Simulation summary

Formula, Space group, System, Method, Remark, Result, experimental value
KUCuS3, "Cmcm, orthorhombic", -, PBEsol+SOC, -, total magnetic moment per atom 0.3 Bohr magnetons per atom, -
RhNi4, "I4/mmm, tetragonal", +2% equibiaxial strain in (001), rVV10, "doubtful: the k-mesh, or the interpolation on it, may be too coarse", magneto-crystalline anisotropy energy per atom (positive values indicate an easy axis) 0.086 meV/atom; Ku 1.148 MJ/m³, -
IrAgCu2Ga4, P3m1, -, r2SCAN, -, atomic volume 15 Å³ per atom, -
Cr2NiPt5, "I4/mmm, tetragonal", -, PET-OMat-S (machine-learned potential), -, frequency of the lowest Γ-point optical mode (negative values denote imaginary frequencies) 72.91 cm⁻¹, -
Mo3C2, "Cmcm, orthorhombic", -, rev-vdW-DF2, doubtful: it includes the strain energy of another functional's geometry, formation enthalpy -0.1 eV atom⁻¹, Mo3C2 (phase not stated): formation enthalpy = -64 kJ/mol
Ti2NiAl3, "R-3m, rhombohedral", lattice fixed to that of Hf2NiAl3, HSE06, -, D(E) averaged from about 0.2 eV below to about 0.2 eV above EF 0.344 states/eV per atom; degree of spin polarisation around EF -35.83 %; Voigt–Reuss–Hill shear modulus 72.20 GPa; Hill Young's modulus EH 170.2 GPa; elastic constant C11 190.6 GPa; elastic constant C12 41.10 GPa, -
Nb2Ag, "P4/nmm, tetragonal", -, optB86b-vdW, doubtful: it includes the strain energy of another functional's geometry, formation enthalpy 0.1 eV atom⁻¹, -
Co, "Pm-3n, cubic", -, r2SCAN, -, a 4.439 Å; crystallographic density Dx 8.951 g/cm3; avg. NN distance rNN 2.285 Å, Co (α): density = 8.9 g/cm³ (293 K)
AgMnAuAsTe4, "I-4, tetragonal", -, PBEsol+SOC, -, D(E) averaged from about 0.2 eV below to about 0.2 eV above EF 0.292 states/eV per atom; largest on-site spin moment 3.926 Bohr magnetons; maximum on-site orbital magnetic moment (absolute value) 0.058 Bohr magnetons, -
HgAg4, "Immm, orthorhombic", -, r2SCAN+rVV10, -, D(E) averaged from about 0.2 eV below to about 0.2 eV above EF 0.277 states/eV per atom, -
ilmenite-type CdSnO3, -, under uniaxial strain of +2.4% in the [1-100] direction, HSE06, -, cell parameter along the c axis 14.99 Å; crystallographic density Dx 7.089 g/cm3; avg. NN distance rNN 2.083 Å; shortest Cd–X distance (X in the first shell) 2.215 Å; largest Cd–ligand distance in the first coordination shell 2.557 Å; mean strain normal to the load axis -0.828 %, "unstrained CdSnO3 (ilmenite, R-3): a = 5.454, c = 14.968 Å; unstrained CdSnO3 (perovskite type, Pnma): density = 7.615 g/cm³ (X-ray cell volume)"
Ag2Zn2AlGaSe6, "P1, triclinic", -, HISS, -, electron band mass 0.16 m_0, -
TaNbVO6, Cm, spins parallel, SOGGA, -, largest on-site spin moment 2.421 Bohr magnetons, -
ZnHg3Te4, "Amm2, orthorhombic", -, MS2, doubtful: it includes the strain energy of another functional's geometry, formation enthalpy -0.2 eV atom⁻¹, -
CrOsCo4Al2, "R-3m, rhombohedral", -, r2SCAN, -, total magnetic moment per atom 1.0 Bohr magnetons per atom, -
Li2HCl, R-3m, -, vdW-DF-cx, doubtful, hole effective mass mh* harmonically averaged over directions 0.836 m_0, -
Sb2S2Se, R3m, -, v2-sregTM, -, electron band mass 0.38 m_0, -
BaEuIrZn6, "P3m1, trigonal", -, PET-OMat-S (machine-learned potential), doubtful: it relaxed to a cell whose proportions differ from the given one's by over 8%, bulk modulus B 43 GPa, -
Ni3Ag, I4/mmm, -, PBEsol, -, crystallographic density Dx 9.882 g/cm3; avg. NN distance rNN 2.563 Å; a 3.631 Å; cell parameter along the c axis 14.48 Å; mean Ag-site bond distance (CN = 12) 2.565 Å, -
InSn3, "I-42d, tetragonal", -, PBEsol, -, frequency of the lowest Γ-point optical mode (negative values denote imaginary frequencies) 19.82 cm⁻¹, -
V4Mn3Ru, Pmmm, -, MACE-MPA-0 (machine-learned potential), -, atomic volume 12 Å³ per atom, -
C4Br4S3, P-1, -, rVV10, -, atomic volume 22 Å³ per atom, -
Fe, "Fm-3m, cubic", -, r2SCAN, doubtful, largest on-site spin moment 2.939 Bohr magnetons, "Fe (γ (fcc), Fm-3m): ordered moment = 0.7 μB (for Fe, approximate, metastable γ-Fe at low temperature)"
Sn2GeS6, "R-3, rhombohedral", -, r2SCAN+rVV10, -, formation enthalpy -0.5 eV atom⁻¹, -